Relaxed structures from a DFT study of Te on P's site at the P core of the Lomer edge dislocation in GaP (F-43m)

They can include metastable forms and reference structures, such as a clean host or a free molecule. Learned potentials proposed many of the starting structures, and made any amorphous part.

The defect in the dipole's cell (Ga280P279Te, charge +1), relaxed in r2SCAN:
560
Lattice="19.1433 -19.3605 -1.9294 19.1434 19.3605 1.9258 0 0 15.4207" pbc="T T T"
Ga 19.169 -17.302 -0.001
P 17.369 -15.864 0
P 21.182 -15.923 -0.001
Ga 19.65 -11.774 -0.001
Ga 23.479 -11.819 0.003
Ga 15.906 -11.667 -0.001
Ga 12.146 -11.499 -0.001
P 25.48 -10.477 0.011
P 21.588 -10.392 -0.001
P 10.207 -10.25 -0.001
P 14.077 -10.257 -0.001
P 17.818 -10.336 -0.001
Ga 8.296 -6.412 -0.001
Ga 12.118 -6.412 -0.001
Ga 15.868 -6.309 -0.001
Ga 19.585 -6.223 -0.001
Ga 23.436 -6.215 0
Ga 27.361 -6.118 0.008
Ga 31.34 -6.118 0.007
P 10.206 -5.158 -0.001
P 6.46 -5.022 0
P 13.953 -5.022 -0.001
P 17.654 -4.84 -0.001
P 21.463 -4.828 -0.001
P 25.344 -4.771 0.006
P 33.357 -4.772 0.005
P 29.351 -4.644 0.03
Ga 8.996 -1.189 -0.001
Ga 11.417 -1.189 0
Ga 5.325 -0.792 0.001
Ga 15.088 -0.792 -0.001
Ga 1.472 -0.715 0.001
Ga 18.942 -0.715 0
Ga 22.823 -0.667 0.002
Ga 35.878 -0.667 0
Ga 26.753 -0.538 0.024
Ga 31.948 -0.538 0.024
P 18.789 -18.649 1.926
Ga 21.391 -14.558 1.927
Ga 17.584 -14.503 1.926
P 23.4 -13.21 1.929
P 19.543 -13.139 1.926
P 15.837 -12.991 1.927
Ga 10.207 -8.96 1.927
Ga 14.067 -8.964 1.926
Ga 17.82 -8.996 1.926
Ga 21.591 -9.002 1.926
Ga 25.477 -9.03 1.927
P 8.273 -7.701 1.927
P 12.141 -7.701 1.927
P 15.946 -7.623 1.926
P 19.687 -7.591 1.926
P 23.526 -7.616 1.927
P 27.416 -7.565 1.926
Ga 10.207 -3.879 1.927
Ga 6.578 -3.716 1.927
Ga 13.835 -3.715 1.927
Ga 17.461 -3.484 1.926
Ga 21.279 -3.453 1.927
Ga 25.215 -3.365 1.932
Ga 33.486 -3.365 1.932
P 8.45 -2.427 1.927
P 11.963 -2.427 1.927
P 4.918 -2.129 1.928
P 15.495 -2.129 1.926
P 19.282 -2.066 1.926
P 23.139 -2.032 1.927
P 35.561 -2.032 1.926
P 27.145 -1.918 1.93
P 31.556 -1.918 1.929
Ga 7.856 1.827 1.928
Ga 12.557 1.828 1.927
Ga 3.884 2.009 1.928
Ga 16.53 2.009 1.927
Ga 20.388 2.059 1.927
Ga 24.168 2.131 1.932
Ga 34.533 2.132 1.931
Ga 27.701 2.588 1.929
Ga 31.001 2.588 1.929
P 10.207 2.98 1.928
P 5.987 3.326 1.928
P 14.427 3.326 1.928
P 18.375 3.437 1.927
P 22.188 3.496 1.928
P 25.756 3.777 1.927
P 32.945 3.778 1.926
P 29.351 4.131 1.927
Ga 8.264 7.402 1.929
Ga 12.15 7.403 1.929
Ga 16.078 7.541 1.931
Ga 19.907 7.586 1.927
Ga 23.651 7.694 1.926
Ga 27.412 7.861 1.925
P 10.207 8.873 1.931
P 14.077 8.884 1.939
P 17.969 8.967 1.928
P 21.739 9.025 1.926
P 25.48 9.104 1.926
Ga 16.122 13.145 1.929
Ga 19.972 13.137 1.927
Ga 23.689 13.051 1.925
P 18.094 14.532 1.927
P 21.902 14.52 1.926
Ga 29.351 -3.208 1.952
Ga 19.169 -17.303 3.853
P 17.369 -15.864 3.852
P 21.181 -15.925 3.853
Ga 19.652 -11.773 3.854
Ga 23.487 -11.81 3.853
Ga 15.907 -11.666 3.854
Ga 12.146 -11.499 3.854
P 25.49 -10.46 3.853
P 21.59 -10.391 3.853
P 14.078 -10.256 3.854
P 17.819 -10.335 3.854
P 10.207 -10.25 3.855
Ga 8.295 -6.412 3.855
Ga 12.118 -6.412 3.854
Ga 15.869 -6.309 3.854
Ga 19.587 -6.223 3.853
Ga 23.443 -6.21 3.853
Ga 27.373 -6.124 3.853
Ga 31.328 -6.125 3.853
P 10.206 -5.158 3.854
P 6.46 -5.023 3.855
P 13.954 -5.022 3.854
P 17.655 -4.84 3.854
P 21.465 -4.829 3.853
P 25.351 -4.771 3.853
P 33.35 -4.771 3.853
P 29.351 -4.656 3.853
Ga 8.996 -1.19 3.854
Ga 11.417 -1.19 3.854
Ga 5.325 -0.793 3.855
Ga 15.088 -0.792 3.854
Ga 1.471 -0.716 3.855
Ga 18.942 -0.716 3.854
Ga 22.825 -0.665 3.853
Ga 35.876 -0.665 3.852
Ga 26.774 -0.561 3.853
Ga 31.927 -0.561 3.852
P 7.424 0.513 3.855
P 12.989 0.513 3.854
P 3.519 0.663 3.856
P 16.894 0.663 3.854
P 20.768 0.712 3.853
P 24.651 0.79 3.853
P 34.05 0.791 3.852
P 28.23 1.301 3.852
P 30.471 1.301 3.852
Ga 10.207 4.443 3.856
Ga 6.147 4.708 3.856
Ga 14.267 4.708 3.855
Ga 18.166 4.802 3.855
Ga 21.974 4.857 3.854
Ga 25.659 5.101 3.853
Ga 33.042 5.101 3.852
Ga 29.351 5.38 3.853
P 8.246 5.963 3.857
P 12.168 5.963 3.857
P 16.156 6.15 3.858
P 20.015 6.221 3.855
P 23.72 6.369 3.853
P 27.416 6.579 3.853
P 31.285 6.58 3.853
Ga 10.207 10.323 3.855
Ga 14.081 10.331 3.856
Ga 17.966 10.358 3.855
Ga 21.737 10.364 3.853
Ga 25.49 10.396 3.853
P 16.031 11.744 3.856
P 23.611 11.737 3.853
P 12.142 11.796 3.855
P 19.87 11.769 3.854
Ga 18.278 15.908 3.855
Ga 22.095 15.876 3.854
P 20.275 17.295 3.854
P 18.789 -18.649 5.781
Ga 21.39 -14.559 5.779
Ga 17.581 -14.505 5.781
P 23.4 -13.21 5.777
P 19.541 -13.141 5.78
P 15.836 -12.992 5.781
Ga 10.207 -8.959 5.782
Ga 14.066 -8.964 5.782
Ga 17.82 -8.996 5.781
Ga 21.591 -9.002 5.78
Ga 25.477 -9.03 5.779
P 8.273 -7.701 5.782
P 12.141 -7.701 5.782
P 15.946 -7.623 5.782
P 19.687 -7.591 5.781
P 23.526 -7.616 5.779
P 27.416 -7.565 5.78
Ga 10.207 -3.879 5.782
Ga 6.578 -3.716 5.782
Ga 13.835 -3.715 5.782
Ga 17.461 -3.484 5.781
Ga 21.279 -3.453 5.779
Ga 25.216 -3.365 5.774
Ga 33.485 -3.365 5.773
Ga 29.351 -3.208 5.754
P 8.45 -2.427 5.782
P 11.963 -2.427 5.782
P 4.918 -2.129 5.783
P 15.495 -2.128 5.781
P 19.282 -2.066 5.781
P 23.139 -2.032 5.779
P 35.561 -2.032 5.778
P 27.145 -1.918 5.776
P 31.556 -1.918 5.776
Ga 7.857 1.827 5.782
Ga 12.557 1.827 5.782
Ga 3.884 2.009 5.783
Ga 16.53 2.009 5.781
Ga 20.389 2.058 5.78
Ga 24.168 2.131 5.774
Ga 34.533 2.131 5.773
Ga 27.701 2.588 5.775
Ga 31 2.587 5.776
P 10.207 2.979 5.782
P 5.987 3.326 5.782
P 14.426 3.325 5.782
P 18.376 3.435 5.782
P 22.188 3.496 5.78
P 25.756 3.777 5.779
P 32.945 3.778 5.779
P 29.351 4.131 5.778
Ga 8.266 7.41 5.782
Ga 12.148 7.41 5.782
Ga 16.07 7.55 5.782
Ga 19.905 7.588 5.782
Ga 23.65 7.694 5.781
Ga 27.411 7.861 5.781
P 10.207 8.88 5.782
P 14.067 8.9 5.782
P 17.967 8.969 5.782
P 21.738 9.025 5.781
P 25.479 9.104 5.781
Ga 19.97 13.138 5.781
Ga 23.688 13.051 5.781
Ga 16.115 13.151 5.782
P 18.092 14.532 5.782
P 21.901 14.52 5.781
Ga 19.168 -17.303 7.708
P 17.366 -15.867 7.708
P 21.181 -15.924 7.708
Ga 19.65 -11.774 7.708
Ga 23.479 -11.819 7.703
Ga 15.905 -11.667 7.709
Ga 12.145 -11.501 7.709
P 25.48 -10.477 7.695
P 21.587 -10.393 7.706
P 10.207 -10.251 7.709
P 14.076 -10.257 7.709
P 17.818 -10.336 7.709
Ga 8.296 -6.412 7.71
Ga 12.118 -6.411 7.709
Ga 15.868 -6.309 7.709
Ga 19.585 -6.223 7.708
Ga 23.436 -6.215 7.705
Ga 27.361 -6.118 7.699
Ga 31.34 -6.118 7.698
P 10.206 -5.157 7.71
P 6.46 -5.022 7.71
P 13.953 -5.022 7.71
P 17.654 -4.84 7.708
P 21.463 -4.828 7.707
P 25.344 -4.771 7.7
P 33.357 -4.772 7.7
P 29.351 -4.644 7.676
Ga 8.996 -1.189 7.709
Ga 11.417 -1.19 7.709
Ga 5.325 -0.793 7.71
Ga 15.088 -0.792 7.709
Ga 1.472 -0.715 7.709
Ga 18.942 -0.716 7.708
Ga 22.823 -0.667 7.705
Ga 35.878 -0.667 7.704
Ga 26.753 -0.538 7.681
Ga 31.948 -0.538 7.681
P 7.424 0.513 7.71
P 12.989 0.513 7.709
P 3.519 0.663 7.71
P 16.894 0.664 7.708
P 20.768 0.711 7.708
P 24.642 0.797 7.702
P 34.06 0.798 7.701
P 28.23 1.306 7.703
P 30.471 1.306 7.703
Ga 10.207 4.443 7.709
Ga 6.147 4.708 7.709
Ga 14.267 4.708 7.708
Ga 18.167 4.802 7.708
Ga 21.976 4.855 7.708
Ga 25.658 5.1 7.706
Ga 33.042 5.1 7.706
Ga 29.351 5.378 7.705
P 8.246 5.963 7.707
P 12.168 5.963 7.707
P 16.157 6.15 7.706
P 20.016 6.219 7.708
P 23.721 6.369 7.708
P 27.416 6.578 7.707
P 31.284 6.578 7.707
Ga 10.207 10.324 7.709
Ga 14.081 10.331 7.708
Ga 17.966 10.358 7.709
Ga 21.737 10.364 7.708
Ga 25.49 10.396 7.708
P 16.031 11.744 7.708
P 23.611 11.737 7.708
P 12.142 11.796 7.709
P 19.87 11.769 7.709
Ga 18.278 15.908 7.708
Ga 22.095 15.876 7.708
P 20.275 17.295 7.708
Ga 29.349 -3.021 9.426
P 18.786 -18.65 9.636
Ga 21.39 -14.558 9.636
Ga 17.581 -14.506 9.636
P 23.4 -13.209 9.634
P 19.54 -13.141 9.636
P 15.835 -12.992 9.637
Ga 25.452 -9.063 9.619
Ga 10.207 -8.96 9.637
Ga 14.065 -8.965 9.636
Ga 17.816 -8.998 9.636
Ga 21.584 -9.006 9.634
P 8.273 -7.701 9.637
P 12.14 -7.701 9.637
P 15.944 -7.623 9.637
P 19.683 -7.592 9.636
P 23.519 -7.62 9.633
P 27.392 -7.607 9.602
Ga 10.207 -3.879 9.637
Ga 6.579 -3.715 9.637
Ga 13.835 -3.715 9.637
Ga 17.46 -3.483 9.636
Ga 21.277 -3.453 9.633
Ga 25.211 -3.375 9.619
Ga 33.49 -3.375 9.619
P 8.451 -2.426 9.637
P 11.962 -2.426 9.637
P 4.919 -2.128 9.638
P 15.494 -2.128 9.636
P 19.281 -2.065 9.636
P 23.141 -2.032 9.635
P 35.559 -2.032 9.634
P 27.124 -1.886 9.612
P 31.575 -1.887 9.612
Ga 7.856 1.827 9.637
Ga 12.558 1.827 9.637
Ga 3.882 2.009 9.638
Ga 16.531 2.009 9.636
Ga 20.39 2.057 9.636
Ga 24.173 2.128 9.635
Ga 34.529 2.128 9.634
Ga 27.701 2.588 9.629
Ga 31 2.587 9.63
P 10.207 2.98 9.636
P 5.986 3.326 9.637
P 14.428 3.326 9.636
P 18.376 3.436 9.636
P 22.191 3.493 9.636
P 25.756 3.777 9.635
P 32.944 3.777 9.634
P 29.351 4.131 9.634
Ga 8.264 7.403 9.635
Ga 12.15 7.403 9.635
Ga 16.078 7.541 9.632
Ga 19.908 7.586 9.636
Ga 23.652 7.693 9.636
Ga 27.412 7.86 9.635
P 10.207 8.873 9.633
P 14.077 8.884 9.624
P 17.97 8.967 9.635
P 21.74 9.024 9.636
P 25.481 9.103 9.636
Ga 16.122 13.145 9.635
Ga 19.972 13.137 9.636
Ga 23.689 13.051 9.636
P 18.094 14.532 9.636
P 21.902 14.52 9.636
Ga 14.106 10.298 11.549
P 12.165 11.753 11.531
Ga 19.167 -17.303 11.564
P 17.366 -15.866 11.564
P 21.181 -15.924 11.563
Ga 19.65 -11.774 11.564
Ga 23.48 -11.817 11.563
Ga 15.905 -11.667 11.564
Ga 12.145 -11.501 11.565
P 25.483 -10.471 11.563
P 21.587 -10.392 11.563
P 10.207 -10.251 11.565
P 14.076 -10.257 11.564
P 17.817 -10.336 11.564
Ga 8.297 -6.412 11.565
Ga 12.116 -6.412 11.565
Ga 15.863 -6.31 11.564
Ga 27.138 -6.308 11.565
Ga 31.561 -6.306 11.563
Ga 19.573 -6.225 11.564
Ga 23.398 -6.22 11.563
P 10.206 -5.157 11.565
P 6.463 -5.022 11.565
P 13.951 -5.022 11.565
P 17.647 -4.839 11.564
P 21.444 -4.826 11.563
P 25.299 -4.77 11.563
P 33.402 -4.771 11.563
Te 29.349 -4.647 11.564
Ga 8.996 -1.189 11.565
Ga 11.417 -1.189 11.565
Ga 5.324 -0.793 11.566
Ga 15.089 -0.792 11.564
Ga 1.47 -0.716 11.566
Ga 18.944 -0.716 11.564
Ga 22.827 -0.668 11.564
Ga 35.873 -0.668 11.562
Ga 26.781 -0.542 11.564
Ga 31.92 -0.543 11.562
P 7.423 0.513 11.565
P 12.989 0.513 11.564
P 3.517 0.663 11.566
P 16.896 0.664 11.564
P 20.771 0.711 11.564
P 24.652 0.79 11.564
P 34.048 0.79 11.562
P 28.232 1.314 11.563
P 30.469 1.313 11.563
Ga 10.207 4.441 11.564
Ga 6.145 4.706 11.564
Ga 14.269 4.706 11.564
Ga 18.167 4.802 11.564
Ga 21.977 4.854 11.564
Ga 25.659 5.099 11.563
Ga 33.041 5.099 11.562
Ga 29.351 5.377 11.563
P 8.244 5.961 11.563
P 12.169 5.961 11.563
P 16.157 6.151 11.563
P 20.017 6.219 11.564
P 23.722 6.368 11.563
P 27.417 6.577 11.563
P 31.284 6.578 11.563
Ga 10.207 10.295 11.57
Ga 17.973 10.354 11.563
Ga 21.741 10.363 11.563
Ga 25.492 10.395 11.563
P 16.039 11.74 11.562
P 23.613 11.737 11.563
P 19.874 11.769 11.564
Ga 18.28 15.908 11.561
Ga 22.096 15.877 11.563
P 20.275 17.295 11.563
P 18.789 -18.649 13.492
Ga 21.39 -14.558 13.492
Ga 17.581 -14.505 13.492
P 23.4 -13.209 13.492
P 19.541 -13.141 13.491
P 15.836 -12.991 13.492
Ga 25.451 -9.063 13.507
Ga 10.207 -8.96 13.492
Ga 14.065 -8.965 13.492
Ga 17.817 -8.998 13.492
Ga 21.584 -9.006 13.492
P 8.273 -7.702 13.493
P 12.14 -7.701 13.492
P 15.944 -7.623 13.492
P 19.683 -7.592 13.492
P 23.518 -7.62 13.493
P 27.392 -7.608 13.527
Ga 10.207 -3.879 13.493
Ga 6.578 -3.715 13.493
Ga 13.835 -3.715 13.492
Ga 17.46 -3.483 13.492
Ga 21.277 -3.453 13.494
Ga 25.21 -3.375 13.507
Ga 33.49 -3.375 13.507
P 8.451 -2.426 13.492
P 11.962 -2.426 13.493
P 4.919 -2.128 13.493
P 15.494 -2.128 13.492
P 19.281 -2.065 13.492
P 23.141 -2.032 13.492
P 35.559 -2.032 13.491
P 27.125 -1.886 13.514
P 31.576 -1.886 13.514
Ga 7.855 1.827 13.493
Ga 12.558 1.827 13.492
Ga 3.882 2.009 13.493
Ga 16.532 2.009 13.492
Ga 20.39 2.058 13.492
Ga 24.173 2.128 13.492
Ga 34.528 2.128 13.49
Ga 27.701 2.588 13.496
Ga 31 2.588 13.496
P 10.207 2.979 13.492
P 5.986 3.326 13.493
P 14.428 3.326 13.492
P 18.376 3.436 13.492
P 22.191 3.493 13.492
P 25.756 3.778 13.492
P 32.944 3.778 13.491
P 29.351 4.132 13.492
Ga 8.259 7.397 13.493
Ga 12.156 7.397 13.492
Ga 16.077 7.542 13.492
Ga 19.908 7.586 13.492
Ga 23.652 7.693 13.491
Ga 27.412 7.859 13.491
P 10.207 8.861 13.492
P 14.075 8.889 13.492
P 17.97 8.967 13.492
P 21.74 9.024 13.491
P 25.481 9.103 13.491
Ga 16.159 13.14 13.492
Ga 19.984 13.135 13.492
Ga 23.693 13.051 13.491
P 18.113 14.535 13.492
P 21.909 14.521 13.492
Ga 29.351 -3.021 13.7
P 7.424 0.513 15.421
P 12.989 0.514 15.42
P 3.519 0.664 15.421
P 16.894 0.664 15.42
P 20.767 0.712 15.42
P 24.642 0.797 15.426
P 34.06 0.798 15.424
P 28.23 1.306 15.422
P 30.471 1.306 15.423
Ga 10.207 4.442 15.42
Ga 6.145 4.706 15.421
Ga 14.269 4.706 15.421
Ga 18.167 4.802 15.42
Ga 21.976 4.855 15.419
Ga 25.659 5.1 15.42
Ga 33.042 5.1 15.419
Ga 29.351 5.378 15.421
P 8.244 5.961 15.422
P 12.169 5.961 15.422
P 16.157 6.151 15.421
P 20.017 6.219 15.419
P 23.721 6.369 15.419
P 27.416 6.578 15.419
P 31.284 6.578 15.418
Ga 10.208 10.295 15.415
Ga 14.106 10.297 15.436
Ga 17.973 10.354 15.421
Ga 21.74 10.363 15.419
Ga 25.492 10.396 15.419
P 16.039 11.74 15.422
P 23.613 11.737 15.419
P 19.874 11.769 15.42
Ga 18.28 15.908 15.422
Ga 22.096 15.877 15.42
P 20.275 17.296 15.42
P 12.165 11.753 15.454
